HfZrO4 (space group Pc), Cu on Hf's site, polar orthorhombic phase, Hf and Zr in alternate (001) planes, charge -2, spin 1/2, about C1 symmetry, nucleus: Zr with 7 O at 2.02 to 2.37 Å, 3.62 Å from the atom with the most spin; PBEsol on HSE06 geometries; net spin within the atom's Voronoi cell: 0.003 electrons
4H-silicon carbide, oxygen on the carbon site neighboring oxygen on the carbon site, 4H polytype, charge -1, spin 1/2, on the hexagonal site of C and the hexagonal site of C, about C1 symmetry, nucleus: O with 3 Si at 1.74 to 1.93 Å, part of the defect, 3.97 Å from the atom with the most spin; r²SCAN on HSE06 geometries (remark: in a test radical the isotropic part was over 25% off the all-electron value); isotropic hyperfine parameter a for ¹⁷O: -15.0 MHz; anisotropic ¹⁷O hyperfine coupling constant b (A∥ = a + 2b): -0.49 MHz
Cl on O's site in amorphous In-Ga-Zn oxide (In:Ga:Zn = 1:3:2), at an O site originally bonded to Ga at 1.85 Å, In at 2.06 Å, In at 2.12 Å, Zn at 2.47 Å, Fermi level at the conduction band minimum, against ½Cl2 and ½O2; HISS (remark: a learned potential made the glass; not checked against measurements; one site in one model); formation energy in charge state +1: 3.15 eV
conversion of Si(CH<sub>3</sub>)(OSiH<sub>3</sub>)<sub>3</sub> and NH<sub>2</sub>OH to CH<sub>4</sub> and Si(ONH<sub>2</sub>)(OSiH<sub>3</sub>)<sub>3</sub> in an aqueous medium, 1 mol dm⁻³ in pure water, undissociated forms, no explicit solvent; r²SCAN-D4/SMD//B3LYP-D4 (remark: checked against only a few measurements); Gibbs free energy change for the reaction at 25 °C: -87.2 kJ mol⁻¹
beta-silicon nitride, nitrogen–silicon divacancy, charge -3, on the N site with 3 Si at 1.73 Å, atom: N with 2 Si at 1.61 to 1.62 Å, 1.9 Å from the defect; r2SCAN (remark: the vacancy's electrons may be shared out unevenly); ground-state q<sub>Bader</sub>(N): -2.21 e; change in N Bader charge relative to the perfect crystal: 0.10 e
initially bare Ag(111), after adsorbing 13.9 Cl per nm², reaction HCl(g) → Cl(surface) + 1/2 H2(g), 0.86 nm² cell; rev-vdW-DF2//r²SCAN+rVV10 (remark: r2SCAN+rVV10 missed its lab check; a rebuilt layer, which a real surface needn't reach); ΔE<sub>r</sub> averaged over coverage from 0 to this value: -0.38 eV
reaction Ru(CH3C(CH2)C(CH2)CH2)* → Ru* + CH3C(CH2)C(CH2)CH2* on Ru/Si-terminated CsCl-type RuSi(110); harmonic transition-state theory on r²SCAN+rVV10//rev-vdW-DF2 (remark: the same calculation in rev-vdW-DF2 missed its lab check on barriers; a much lower path may exist; DFT didn't follow the whole path); log10 k<sub>f</sub>(200 °C) in s⁻¹: -18.9; log10 k<sub>f</sub>(300 °C) in s⁻¹: -13.2; log10 k<sub>f</sub>(400 °C) in s⁻¹: -9.2; log10 of the reverse rate coefficient in s⁻¹ per surface site at 300 °C, for unit coverages of the reacting species: -2.0
amorphous Ga-Zn oxide (Ga:Zn = 5:1), Ga atom (neighbours O at 1.79, 1.83, 1.89 and 1.89 Å; nearest metal Ga at 3.00 Å; 4.53 Å from the defect) at an O vacancy holding one H (charge 0; as H on metal; the missing O was bonded to 2 Ga and 1 Zn; nearest metals Ga at 1.8 Å, Ga at 2.0 Å, Zn at 2.4 Å, Ga at 3.1 Å and Ga at 3.1 Å); HSE06 on r²SCAN geometries (remark: not checked against measurements; a learned potential made the glass; this method's Ga and In couplings were 30 to 70% too small in two measured radicals; the isotropic part lacks core polarization; this form is never the stable one in HSE06); isotropic component of the ⁶⁹Ga hyperfine coupling tensor: 52.6 MHz; smallest-magnitude principal value of the ⁶⁹Ga hyperfine tensor: 48.9 MHz; principal ⁶⁹Ga hyperfine coupling constant of intermediate magnitude: 49.5 MHz; ⁶⁹Ga hyperfine principal value (largest in magnitude): 59.3 MHz
amorphous multicomponent oxide with In, Ga and Zn cations in a mole ratio of 2:1:3, O atom (bonded to 2 Ga and 1 Zn; 3.89 Å from the defect) at an O vacancy holding two H (charge +2; as one H on metal and a hydroxyl; the missing O was bonded to 1 In and 3 Zn; nearest metals Zn at 1.7 Å, Zn at 2.2 Å, Zn at 2.2 Å, In at 2.5 Å and Zn at 3.0 Å); r2SCAN (remark: not checked against measurements; a learned potential made the glass; without the cell's charged background, about 0.2 eV higher per unit of positive charge; with the core hole its sign may differ); ΔE<sub>B</sub>(O 1s, initial state) with respect to the pristine-film O average: 0.21 eV; O 1s BE shift (initial state only, same atom, defective minus pristine): 0.15 eV
hexafluoroacetylacetone (enol) adsorbed on bare NiAl(110), coverage 1.08 per nm², intact; rev-vdW-DF2 (remark: the same calculation in r2SCAN+rVV10 missed its lab check); adsorption energy E<sub>ads</sub> (negative = exothermic): -1.34 eV
ZrF<sub>4</sub>(100) in the β phase, ligand transfer F* + SiCl2(CH3)2 → Cl* + SiFCl(CH3)2, which hands Cl to a top Zr atom (originally bonded to 6 F), 1.54 nm² supercell; ωB97M-V//r²SCAN+rVV10 (remark: r2SCAN+rVV10 missed its lab check on barriers); activation barrier relative to the adsorbed state: 1.07 eV; transition-state energy relative to the separated reactants: 0.15 eV; E<sub>a</sub>,rev (from the adsorbed products): 1.06 eV; highest overall barrier between any state and a later state, with the desorption step counted: 1.07 eV
gas-phase dissociation Si(OMe)3(OPh) → Si(OMe)3 + OPh; ωB97M-V//ωB97X-D3(BJ) (remark: not checked against measurements); BDE(0 K): 4.64 eV
(001)Si/SiO<sub>2</sub> structure (model no. 3), Si atom (bonded to 1 O at 1.64 Å and 3 Si at 2.33 to 2.35 Å; 2.9 Å from the defect's centre; 2.4 Å into the Si from the interface) at a regular Si-Si bond with added F (charge 0; spin moment 1 μB; 0.5 Å into the Si from the interface) in a stack; HSE06 ΔSCF (remark: atoms' shifts narrowly missed their lab check; one small model of the interface; the mean of any spin-split line; the passivant doesn't stay bonded at the defect; the named bond stays whole, and another breaks; the frozen core made Si's shifts 12% too large in test molecules); XPS binding-energy shift of Si 2p from the same atom's defect-free value: 0.05 eV
gas-phase reaction Hf(CH3)2Cp2 + Si(NH2)4 → Hf(NHSi(NH2)3)(CH3)Cp2 + CH4, second reactant: a molecular model of an amino group; surface modeled: silicon nitride; PBE0-D3(BJ)//ωB97X-D3(BJ) (remark: not checked against measurements); enthalpy of activation at 298 K (singlet pathway, from separated reactants): 52.6 kJ mol⁻¹
diamond cubic silicon (space group Fd-3m, #227), substitutional palladium, charge -1, spin 1/2, about C1 symmetry, nucleus: Si with 4 Si at 2.35 to 2.38 Å, 3.67 Å from the atom with the most spin, mean of 2 alike; r²SCAN on HSE06 geometries (remark: not the lowest state that a search found; the ground state is unsure); net spin within the atom's Voronoi cell: 0.021 electrons
nickel monosilicide (space group Pnma, #62), freestanding 1.28-nm-thick (100)-oriented thin film, 20-atomic-layer slab, Si-terminated on both sides, unrelaxed spacing of 0.87 Å to the subsurface Ni layer; r2SCAN; N(E<sub>F</sub>): 0.409 states/(eV atom)